First-principles data

1. tetragonal tungsten disilicide (space group I4/mmm), C11b structure, (011)[100] shear, all other stress components relaxed: r2SCAN (remark: not checked against measurements; in r2SCAN an instability sets in before the peak) shear strain (engineering) at peak stress 17.5 %